Relaxed structures from a DFT study of these cases:
- an O vacancy with added S near the interface of amorphous ZrO2 on amorphous Al2O3
- an O vacancy near the interface of amorphous ZrO2 on amorphous Al2O3

They can include metastable forms and reference structures, such as a clean host or a free molecule. Learned potentials proposed many of the starting structures, and made any amorphous part.

A periodic cell (Al52O157SZr40, charge +2), relaxed in r2SCAN:
250
Lattice="11 0 0 0 11 0 0 0 23.5601" pbc="T T T"
O 0.719 4.511 0.117
Zr 0.018 6.535 0.186
Zr 1.105 9.465 0.313
Zr 4.609 2.247 0.433
O 2.309 0.134 0.512
O 9.608 3.079 0.519
O 3.837 5.358 0.484
O 6.971 7.169 0.556
Zr 8.1 1.79 0.818
O 9.887 8.174 0.989
Zr 7.924 8.867 1.011
Zr 4.402 9.999 1.035
O 1.383 7.616 1.441
O 4.307 7.73 1.432
O 8.51 10.909 1.392
O 0.841 1.921 1.63
O 7.437 4.909 1.589
O 6.219 9.778 1.76
Zr 5.379 5.734 1.906
O 4.294 1.023 1.99
O 4.976 3.625 2.043
O 10.177 5.756 2.085
Zr 10.983 3.774 2.157
O 0.572 9.924 2.265
O 6.921 1.593 2.581
Zr 1.995 0.571 2.747
O 3.178 9.798 2.667
Zr 10.597 8.146 2.926
O 1.643 4.298 2.997
O 8.443 8.93 3.082
Zr 2.922 7.841 3.214
Zr 8.315 5.304 3.375
O 3.913 6.072 3.362
O 6.647 6.64 3.377
Zr 7.373 10.739 3.386
Zr 5.143 2.303 3.592
O 9.509 3.559 3.618
O 1.146 7.035 3.935
O 3.232 1.563 4.099
O 8.981 0.674 4.25
O 6.955 3.907 4.234
O 9.388 6.945 4.329
O 0.923 0.707 4.468
O 6.038 9.542 4.454
Zr 2.698 4.843 4.567
O 4.415 3.809 4.747
O 10.911 9.016 4.837
Zr 7.448 7.902 4.868
Zr 8.316 2.481 5.039
O 3.364 8.306 5.127
O 6.418 1.448 5.166
Zr 10.343 10.798 5.532
O 1.7 3.309 5.58
O 8.486 9.517 5.716
O 7.507 5.964 5.752
Zr 0.067 7.109 5.755
Zr 2.299 1.353 5.962
Zr 5.828 4.701 6.015
O 1.639 5.803 6.081
Zr 4.74 9.358 6.1
O 4.138 0.324 6.206
O 10.025 1.964 6.298
O 10.156 5.368 6.427
O 4.173 5.874 6.405
O 6.42 8.236 6.629
O 7.716 3.449 6.742
O 1.264 10.812 6.776
Zr 0.638 4.069 7.147
O 4.852 3.192 7.22
Zr 5.727 1.31 7.321
O 0.984 7.991 7.367
O 7.743 0.709 7.572
Zr 8.421 5.282 7.597
Zr 2.848 6.806 7.6
Zr 7.806 9.492 7.64
O 9.882 10.407 7.589
O 1.551 2.326 7.891
O 8.888 7.498 7.926
O 5.775 10.262 7.929
O 6.362 5.228 8.038
O 3.688 8.657 7.968
Zr 9.439 1.589 8.24
O 9.956 3.701 8.419
Zr 0.665 9.777 8.387
O 1.473 5.388 8.481
O 3.853 0.923 8.728
Zr 5.076 4.091 9.078
O 6.101 2.22 9.192
O 3.966 5.964 9.339
Zr 4.222 10.062 9.429
O 10.913 0.746 9.517
O 8.575 5.523 9.636
Zr 2.22 1.75 9.723
O 8.4 9.445 9.688
O 2.091 10.391 9.773
O 3.165 3.613 9.855
Zr 9.355 7.445 9.945
O 8.826 2.179 10.139
O 10.97 8.713 10.052
O 2.179 7.418 10.223
O 5.816 8.295 10.291
Zr 1.992 5.299 10.416
O 0.741 3.677 10.613
Zr 9.599 4.021 10.604
O 5.769 10.777 10.633
Zr 4.215 7.294 10.898
O 5.804 3.887 11.03
Zr 5.819 1.697 11.082
O 10.674 6.062 11.059
O 3.839 1.51 11.342
Zr 7.212 9.524 11.267
Zr 10.106 0.825 11.425
O 3.586 9.157 11.377
Zr 1.486 9.045 11.468
O 8.234 7.642 11.62
O 1.34 1.422 11.694
O 8.029 0.496 11.98
O 3.083 6.001 12.177
O 10.204 2.64 12.282
Al 0.905 3.129 12.337
O 8.397 4.431 12.285
O 10.908 10.136 12.309
Al 6.697 4.149 12.499
Al 2.822 1.231 12.802
S 5.741 6.335 12.796
Al 10.803 6.268 12.816
O 6.471 2.355 13.011
O 1.035 7.554 13.033
O 0.729 4.786 13.175
Al 7.78 7.398 13.347
O 7.268 9.149 13.309
O 2.148 10.517 13.382
O 2.297 2.904 13.47
Al 8.182 1.388 13.596
Al 2.544 6.799 13.685
O 4.327 0.682 13.757
O 9.252 6.354 13.765
O 9.806 0.695 13.945
Al 0.359 10.706 14.058
O 3.535 8.225 14.174
O 6.842 4.521 14.255
Al 8.626 4.593 14.264
O 4.874 6.004 14.251
Al 5.623 1.615 14.431
Al 3.623 10.077 14.396
O 8.757 2.836 14.523
O 7.028 0.58 14.751
Al 1.629 4.1 14.776
Al 6.98 9.811 14.912
O 0.916 1.24 15.043
O 6.926 7.376 15.05
Al 10.312 2.14 15.124
Al 5.017 7.709 15.133
O 2.276 5.809 15.167
O 5.266 9.528 15.317
Al 5.598 4.619 15.416
O 10.929 9.688 15.434
O 10.909 3.909 15.451
O 5.236 2.844 15.654
O 8.319 9.273 15.925
O 3.179 10.875 15.937
O 8.56 5.245 16.037
O 2.44 3.211 16.136
Al 2.23 1.379 16.204
Al 8.32 7.423 16.213
O 10.079 7.144 16.434
O 9.789 1.291 16.585
Al 10.34 5.236 16.634
Al 9.444 10.496 16.601
O 4.414 7.207 16.704
Al 0.163 8.509 16.717
Al 2.414 6.283 16.954
O 5.942 4.95 17.11
O 1.747 7.947 17.329
Al 4.322 10.387 17.254
Al 5.593 2.392 17.419
O 0.844 5.541 17.492
O 5.432 0.699 17.606
O 7.324 2.901 17.559
Al 7.745 4.726 17.567
O 7.421 7.148 17.715
O 8.094 0.058 17.816
Al 8.612 1.726 17.789
O 2.544 1.56 17.913
Al 2.586 3.404 17.94
Al 5.655 7.575 17.941
O 10.439 9.725 17.852
O 3.268 5.173 18.052
O 5.528 9.304 18.067
O 9.677 4.446 18.157
O 2.963 10.112 18.406
O 4.453 3.157 18.586
Al 4.947 4.967 18.67
Al 6.822 10.341 18.787
Al 2.151 8.679 18.905
O 1.207 3.567 19.096
Al 0.225 5.069 19.197
O 7.669 5.149 19.308
O 5.328 6.595 19.331
O 9.194 2.107 19.371
Al 2.653 0.553 19.465
Al 8.037 7.028 19.479
Al 10.705 10.402 19.469
O 7.603 8.928 19.614
O 0.839 0.69 19.721
O 9.756 6.955 19.676
Al 8.864 3.88 19.837
O 0.726 9.028 19.893
O 6.679 0.466 20.25
O 1.146 6.276 20.177
O 3.083 7.933 20.165
Al 0.952 2.365 20.383
O 5.331 4.447 20.444
O 2.716 2.042 20.477
Al 3.954 3.237 20.609
Al 0.031 7.589 20.635
O 9.438 10.795 20.595
Al 8.258 1.291 20.715
O 10.335 4.257 20.749
O 3.722 10.678 20.754
Al 2.706 6.331 21.022
O 7.854 3.06 21.075
Al 5.776 6.093 21.141
O 7.27 7.043 21.153
O 2.958 4.554 21.349
Al 7.217 8.786 21.319
Al 5.263 0.324 21.443
Al 3.954 8.937 21.363
O 5.052 2.242 21.599
O 5.636 9.415 21.675
Al 6.38 3.461 21.851
O 4.38 6.952 21.899
O 0.411 2.397 22.094
O 0.102 8.086 22.34
Al 9.464 10.632 22.352
O 8.399 1.014 22.494
O 6.429 5.081 22.535
Al 10.335 3.849 22.562
O 8.333 9.297 22.577
O 2.01 6.399 22.729
O 9.39 5.492 22.933
O 3.131 8.893 23.035
Al 2.486 4.548 23.125
O 0.017 10.953 23.064
O 5.076 0.361 23.227
O 2.74 2.773 23.423
Al 1.25 1.523 23.461
O 6.548 2.724 23.518
Al 7.736 5.678 23.541
Al 3.509 7.086 23.514

A periodic cell (Al52O157SZr40, charge +3, net moment 1 μB), relaxed in r2SCAN:
250
Lattice="11 0 0 0 11 0 0 0 23.5601" pbc="T T T"
Al 3.279 7.127 0.049
O 0.682 4.514 0.15
Zr 10.988 6.552 0.152
Zr 4.591 2.276 0.418
Zr 1.049 9.457 0.373
O 9.59 3.095 0.53
O 3.704 5.4 0.527
O 2.269 0.135 0.586
O 7.01 7.203 0.58
Zr 8.094 1.807 0.808
O 9.999 8.28 0.998
Zr 7.949 8.896 0.997
Zr 4.403 9.991 1.017
O 1.566 7.536 1.326
O 4.308 7.767 1.416
O 8.522 10.93 1.443
O 7.405 4.928 1.578
O 0.843 1.949 1.684
O 6.237 9.796 1.745
Zr 5.297 5.787 1.872
O 4.279 1.072 1.99
O 4.954 3.674 2.02
O 10.161 5.87 2.105
Zr 10.987 3.801 2.16
O 0.676 9.797 2.401
O 6.917 1.619 2.584
O 3.281 9.846 2.717
Zr 2.056 0.582 2.765
Zr 10.497 8.067 2.986
O 1.563 4.394 3.092
O 8.436 8.886 3.075
Zr 2.866 7.914 3.218
Zr 8.259 5.283 3.344
O 3.839 6.13 3.349
O 6.585 6.625 3.403
Zr 7.373 10.763 3.351
Zr 5.136 2.355 3.569
O 9.464 3.56 3.568
O 1.073 7.228 4.036
O 3.252 1.59 4.123
O 6.927 3.913 4.241
O 8.966 0.694 4.27
O 9.316 6.9 4.38
O 0.963 0.715 4.497
O 6.11 9.561 4.5
Zr 2.688 4.923 4.629
O 4.399 3.863 4.724
Zr 7.415 7.861 4.85
Zr 8.283 2.507 5.027
O 10.663 8.985 5.004
O 3.399 8.341 5.131
O 6.402 1.466 5.152
O 1.78 3.323 5.625
Zr 10.387 10.969 5.555
O 8.6 9.463 5.669
O 7.441 5.957 5.801
Zr 2.366 1.369 6.011
Zr 5.775 4.715 6.033
Zr 10.85 7.046 5.987
O 1.528 5.838 6.118
Zr 4.754 9.356 6.13
O 4.167 0.311 6.182
O 10.033 1.992 6.302
O 10.087 5.138 6.29
O 4.097 5.881 6.397
O 6.506 8.281 6.668
O 7.656 3.394 6.757
O 1.281 10.837 6.785
Zr 0.634 4.039 7.141
O 4.791 3.19 7.22
Zr 5.723 1.346 7.287
O 1.025 8.039 7.386
O 7.756 0.729 7.522
Zr 8.408 5.213 7.583
Zr 2.794 6.831 7.639
Zr 7.811 9.62 7.606
O 9.882 10.468 7.588
O 9.296 7.278 7.727
O 1.503 2.304 7.905
O 5.79 10.308 7.923
O 3.738 8.656 7.997
O 6.34 5.2 8.055
Zr 9.444 1.618 8.276
O 9.939 3.696 8.439
Zr 0.66 9.808 8.4
O 1.424 5.386 8.495
O 3.808 0.928 8.665
Zr 5.058 4.064 9.105
O 6.089 2.192 9.179
O 3.948 5.939 9.34
Zr 4.216 10.105 9.432
O 10.893 0.749 9.539
O 8.362 9.248 9.538
O 8.547 5.516 9.62
Zr 2.203 1.75 9.733
O 2.083 10.406 9.773
O 3.153 3.595 9.877
Zr 9.433 7.372 9.882
O 10.97 8.723 10.05
O 8.796 2.174 10.151
O 2.172 7.413 10.19
Zr 1.978 5.289 10.426
O 5.872 8.214 10.376
O 0.738 3.65 10.603
Zr 9.591 4.012 10.621
O 5.842 10.732 10.575
Zr 4.214 7.279 10.891
O 5.796 3.833 11.039
O 10.695 6.03 11.038
Zr 5.865 1.648 11.079
Zr 7.264 9.448 11.237
O 3.869 1.423 11.3
O 3.598 9.159 11.338
Zr 10.123 0.823 11.467
Zr 1.498 9.035 11.47
O 8.367 7.627 11.603
O 1.359 1.415 11.701
O 8.052 0.457 11.96
O 3.081 6.004 12.16
O 10.216 2.651 12.283
Al 0.926 3.121 12.337
O 8.389 4.416 12.273
O 10.935 10.13 12.306
Al 6.693 4.12 12.504
Al 2.853 1.211 12.791
Al 10.81 6.25 12.807
S 5.755 6.309 12.778
O 6.499 2.319 13.008
O 1.032 7.542 13.008
O 0.763 4.782 13.151
Al 7.824 7.359 13.322
O 7.323 9.113 13.263
O 2.172 10.505 13.384
O 2.32 2.888 13.465
Al 8.19 1.364 13.594
O 4.348 0.674 13.743
Al 2.538 6.785 13.677
O 9.274 6.305 13.76
O 9.837 0.697 13.91
Al 0.385 10.693 14.067
O 4.893 5.985 14.238
O 3.522 8.202 14.156
O 6.843 4.489 14.255
Al 8.629 4.567 14.28
Al 5.644 1.589 14.438
Al 3.657 10.057 14.394
O 8.762 2.811 14.519
O 7.047 0.542 14.739
Al 1.644 4.089 14.776
Al 7.001 9.766 14.868
O 6.956 7.362 15.02
O 0.926 1.225 15.059
Al 10.321 2.129 15.125
Al 5.02 7.687 15.105
O 2.286 5.795 15.155
O 5.292 9.489 15.212
O 10.912 3.901 15.43
Al 5.6 4.596 15.419
O 10.931 9.671 15.423
O 5.248 2.812 15.666
O 8.318 9.266 15.923
O 3.224 10.88 15.937
O 8.562 5.22 16.041
O 2.452 3.203 16.137
Al 2.248 1.375 16.208
Al 8.31 7.426 16.223
O 10.07 7.134 16.436
O 9.775 1.279 16.578
Al 10.342 5.234 16.626
Al 9.424 10.488 16.615
O 4.41 7.188 16.68
Al 0.158 8.5 16.711
Al 2.433 6.283 16.943
O 5.936 4.933 17.114
O 1.741 7.939 17.326
Al 4.269 10.437 17.329
Al 5.598 2.396 17.444
O 0.861 5.519 17.461
O 7.329 2.897 17.559
Al 7.741 4.722 17.568
O 5.441 0.702 17.687
O 7.391 7.152 17.71
O 8.088 0.053 17.835
Al 8.61 1.721 17.796
O 10.437 9.72 17.847
O 2.577 1.553 17.919
Al 2.6 3.404 17.94
Al 5.626 7.586 17.934
O 5.483 9.313 18.032
O 3.276 5.171 18.054
O 9.692 4.461 18.169
O 2.903 10.12 18.426
O 4.459 3.162 18.614
Al 4.955 4.978 18.686
Al 6.768 10.37 18.778
Al 2.121 8.666 18.91
O 1.221 3.552 19.092
Al 0.248 5.045 19.166
O 7.656 5.146 19.304
O 5.315 6.614 19.34
O 9.168 2.124 19.382
Al 2.624 0.555 19.496
Al 7.968 7.034 19.494
Al 10.693 10.409 19.46
O 7.501 8.932 19.624
O 0.813 0.71 19.723
O 9.678 7.016 19.709
Al 8.864 3.899 19.847
O 0.708 9.039 19.901
O 1.118 6.301 20.118
O 3.071 7.935 20.159
O 6.659 0.471 20.277
Al 0.939 2.378 20.403
O 2.701 2.04 20.504
O 5.321 4.471 20.468
Al 3.943 3.24 20.605
Al 10.995 7.599 20.621
O 9.421 10.803 20.582
Al 8.237 1.304 20.726
O 10.353 4.253 20.752
O 3.712 10.668 20.76
Al 2.672 6.336 21.002
O 7.861 3.091 21.112
Al 5.694 6.127 21.196
O 7.214 7.043 21.189
O 2.937 4.553 21.335
Al 7.173 8.793 21.337
Al 3.919 8.916 21.398
Al 5.238 0.327 21.456
O 5.04 2.26 21.609
O 5.599 9.415 21.752
Al 6.363 3.491 21.854
O 4.288 6.973 21.952
O 0.393 2.398 22.119
O 0.061 8.099 22.33
Al 9.473 10.635 22.328
O 8.397 1.009 22.503
Al 10.311 3.846 22.566
O 6.343 5.101 22.593
O 8.332 9.305 22.57
O 1.906 6.365 22.655
O 9.362 5.496 22.934
O 3.042 8.926 23.046
Al 2.437 4.55 23.105
O 10.993 10.967 23.109
O 5.042 0.387 23.238
O 2.709 2.778 23.429
Al 1.224 1.529 23.498
O 6.542 2.733 23.519
Al 7.702 5.696 23.53

A periodic cell (Al52O157SZr40, charge +1, net moment 1 μB), relaxed in r2SCAN:
250
Lattice="11 0 0 0 11 0 0 0 23.5601" pbc="T T T"
O 0.71 4.511 0.111
Zr 0.011 6.536 0.189
Zr 1.111 9.471 0.304
Zr 4.608 2.252 0.429
O 2.314 0.142 0.495
O 9.603 3.084 0.518
O 3.828 5.365 0.493
O 6.954 7.177 0.536
Zr 8.098 1.796 0.807
O 9.873 8.163 1.006
Zr 7.917 8.862 1.031
Zr 4.405 10 1.026
O 1.375 7.628 1.444
O 4.308 7.74 1.428
O 8.502 10.912 1.388
O 0.843 1.925 1.624
O 7.444 4.932 1.587
O 6.211 9.775 1.777
Zr 5.389 5.745 1.899
O 4.288 1.038 1.984
O 4.986 3.636 2.028
O 10.193 5.754 2.09
Zr 10.987 3.777 2.158
O 0.578 9.943 2.249
O 6.923 1.611 2.571
Zr 2.004 0.581 2.745
O 3.178 9.81 2.652
Zr 10.627 8.153 2.926
O 1.654 4.297 2.993
O 8.45 8.956 3.094
Zr 2.951 7.864 3.233
Zr 8.326 5.33 3.381
O 3.933 6.094 3.365
O 6.662 6.673 3.365
Zr 7.384 10.768 3.379
Zr 5.156 2.322 3.593
O 9.518 3.573 3.622
O 1.188 7.039 3.947
O 3.286 1.514 4.13
O 6.968 3.926 4.218
O 8.979 0.68 4.278
O 9.423 6.97 4.319
O 0.921 0.744 4.44
O 6.071 9.614 4.493
Zr 2.698 4.876 4.564
O 4.418 3.839 4.716
O 10.964 9.034 4.815
Zr 7.472 7.938 4.874
Zr 8.342 2.501 5.057
O 3.421 8.379 5.123
O 6.421 1.492 5.173
Zr 10.373 10.8 5.541
O 1.722 3.336 5.58
O 7.554 5.993 5.706
O 8.564 9.485 5.738
Zr 0.084 7.132 5.773
Zr 2.303 1.376 5.961
Zr 5.854 4.751 5.967
O 1.655 5.828 6.091
Zr 4.768 9.423 6.153
O 10.074 1.997 6.297
O 4.119 0.39 6.396
O 10.192 5.374 6.427
O 4.185 5.909 6.379
O 6.443 8.279 6.64
O 7.736 3.495 6.727
O 1.276 10.814 6.73
O 4.893 3.26 7.181
Zr 0.68 4.08 7.171
Zr 5.816 1.399 7.365
O 1.018 8.023 7.365
O 7.818 0.738 7.517
Zr 8.46 5.317 7.599
Zr 2.867 6.845 7.6
O 9.94 10.429 7.609
Zr 7.855 9.517 7.656
O 1.648 2.315 7.896
O 8.943 7.503 7.917
O 6.403 5.341 7.968
O 3.723 8.7 7.972
O 5.85 10.328 7.969
Zr 9.51 1.589 8.246
O 10.003 3.713 8.43
Zr 0.754 9.826 8.413
O 1.506 5.404 8.489
Zr 5.114 4.21 8.999
O 4.173 1.105 9.073
O 6.296 2.41 9.118
O 4.004 6.035 9.284
O 0.01 0.757 9.512
Zr 4.328 10.09 9.479
O 8.607 5.544 9.639
O 8.425 9.463 9.668
O 2.225 10.522 9.664
Zr 2.19 1.771 9.811
O 3.227 3.646 9.783
Zr 9.428 7.468 9.949
O 8.92 2.148 10.129
O 0.037 8.746 10.054
O 2.189 7.403 10.238
O 5.776 8.473 10.18
Zr 2.056 5.278 10.433
O 0.828 3.612 10.636
Zr 9.604 4.01 10.629
Zr 5.483 1.818 10.879
Zr 4.246 7.353 10.851
O 5.746 10.864 10.878
O 5.679 3.933 10.991
O 10.708 6.034 11.078
Zr 7.267 9.61 11.294
Zr 10.16 0.798 11.44
O 3.556 9.188 11.366
O 3.607 1.638 11.465
O 8.4 7.778 11.64
Zr 1.491 8.944 11.59
O 1.244 1.355 11.793
O 8.18 0.394 11.984
O 3.183 5.952 12.121
O 8.332 4.379 12.243
O 10.178 2.658 12.282
O 10.897 10.062 12.343
Al 0.88 3.109 12.386
Al 6.612 4.132 12.446
S 5.99 6.423 12.401
Al 10.846 6.241 12.85
Al 2.714 1.182 12.929
O 6.398 2.286 12.86
O 1.155 7.464 13.034
O 0.724 4.745 13.194
Al 7.802 7.416 13.319
O 7.217 9.146 13.316
O 2.102 10.443 13.44
Al 8.159 1.37 13.536
O 2.224 2.86 13.556
O 9.244 6.311 13.741
O 4.26 0.632 13.785
Al 2.787 6.619 13.755
O 9.807 0.707 13.932
O 3.591 8.199 14.137
Al 0.314 10.665 14.088
O 6.718 4.513 14.195
Al 8.509 4.575 14.234
Al 5.587 1.607 14.338
Al 3.607 10.018 14.435
O 8.693 2.82 14.492
O 4.514 5.882 14.551
O 6.99 0.57 14.687
Al 1.558 4.078 14.832
Al 6.908 9.809 14.913
O 6.879 7.303 15.005
O 0.876 1.188 15.089
Al 10.257 2.116 15.12
O 2.068 5.811 15.221
Al 4.987 7.573 15.156
Al 5.443 4.608 15.366
O 5.232 9.495 15.419
O 10.836 9.642 15.443
O 10.854 3.857 15.485
O 5.19 2.798 15.604
O 8.239 9.244 15.925
O 8.489 5.205 16.021
O 3.125 10.826 15.961
Al 2.202 1.342 16.231
O 2.397 3.188 16.171
Al 8.235 7.389 16.204
O 9.993 7.111 16.447
O 9.708 1.254 16.564
Al 10.271 5.201 16.639
Al 9.379 10.459 16.6
Al 0.086 8.468 16.729
O 4.332 7.3 16.794
Al 2.324 6.265 16.977
O 5.871 4.906 17.088
Al 4.333 10.322 17.223
O 1.665 7.927 17.349
Al 5.528 2.373 17.368
Al 7.659 4.679 17.537
O 0.759 5.526 17.531
O 5.37 0.689 17.582
O 7.264 2.864 17.557
O 7.352 7.151 17.72
O 8.048 0.026 17.828
Al 8.552 1.697 17.782
O 2.491 1.541 17.938
O 10.379 9.702 17.861
Al 2.539 3.385 17.961
Al 5.595 7.59 17.986
O 3.204 5.165 18.071
O 9.617 4.396 18.151
O 5.508 9.309 18.175
O 2.957 10.083 18.409
O 4.404 3.142 18.581
Al 4.899 4.952 18.647
Al 6.825 10.303 18.838
Al 2.124 8.665 18.897
O 1.164 3.551 19.125
Al 0.165 5.054 19.217
O 7.622 5.131 19.282
O 9.16 2.076 19.358
O 5.286 6.567 19.351
Al 2.648 0.522 19.461
Al 8.014 6.997 19.467
Al 10.678 10.381 19.467
O 7.628 8.9 19.649
O 0.828 0.65 19.741
O 9.736 6.905 19.673
Al 8.819 3.856 19.807
O 0.693 9.001 19.887
O 1.111 6.245 20.208
O 3.048 7.918 20.17
O 6.669 0.446 20.272
Al 0.944 2.325 20.385
O 5.316 4.418 20.44
O 2.703 2.014 20.486
Al 3.936 3.217 20.598
Al 0.003 7.567 20.635
O 9.422 10.781 20.603
Al 8.244 1.277 20.716
O 10.269 4.251 20.751
O 3.714 10.657 20.765
Al 2.683 6.317 21.019
O 7.821 3.04 21.058
Al 5.75 6.069 21.132
O 7.254 7.007 21.155
Al 7.211 8.748 21.344
Al 5.251 0.307 21.448
O 2.951 4.544 21.354
Al 3.946 8.915 21.355
O 5.028 2.227 21.605
O 5.629 9.391 21.684
Al 6.355 3.452 21.835
O 4.366 6.946 21.898
O 0.401 2.399 22.092
O 0.08 8.082 22.34
Al 9.456 10.621 22.357
O 8.402 1.012 22.494
O 6.403 5.067 22.539
Al 10.32 3.852 22.554
O 8.323 9.287 22.594
O 2.002 6.4 22.735
O 9.381 5.5 22.938
O 3.125 8.89 23.034
Al 2.481 4.55 23.127
O 0.011 10.95 23.061
O 5.094 0.358 23.232
O 2.735 2.777 23.428
Al 1.25 1.53 23.456
O 6.547 2.722 23.507
Al 7.72 5.683 23.524
Al 3.502 7.087 23.516
